KNaSrCaCl6 (R3) by CAM-B3LYP => computed band gap Eg 9.58 eV
UAgCu4 (F-43m) by PBEsol (remark: not the ground state) => volume 14.5 Å^3/atom